DFT results

Calculations on the scandium gallium aluminum nitride ScGa3Al2N6 (space group R3) with r²SCAN yield an a-axis length of 5.592 Å and a length of lattice vector c of 15.25 Å. Calculations on La2FeO4 (space group I4/mmm) with PBEsol+DMFT yield a calculated Eg of 0.00 eV.